Task: estimate the HISS result for a C_i center in monoclinic HfO2 (net spin 0 μB at charge 0 and 1 μB at charge -1, in a metastable form at charge 0) (remark: a lower electronic state was found; one charge is never the lowest (negative U); the host also self-traps holes; such values missed their lab check).
Answer: vertical emission energy for recombination of a valence band hole with the defect in charge state -1 2.72 eV and vertical photoionization energy for hole emission from charge state 0 5.88 eV